Simulation summary

When Mg₂Si [Pnma] is calculated with HISS, the density of states within about 0.4 eV of the Fermi energy is 0.110 states/eV per atom. We ran PBEsol on a neutral C vacancy (site 2 of 4) in Ge2Si3C2 [Cm] (42-atom cell) and found that its density of states within about 0.4 eV of the Fermi energy is 0.191 states/eV per atom. We ran r2SCAN+SOC on Y5Sc3 [P4mm] and found that its density of states within about 0.4 eV of the Fermi energy is 1.719 states/eV per atom. When a neutral Cs interstitial (Csᵢ) in CuPdCs₂Cl₆ [I4/mmm] (30-atom cell) is calculated with optPBE-vdW, the density of states within about 0.4 eV of the Fermi energy is 0.228 states/eV per atom.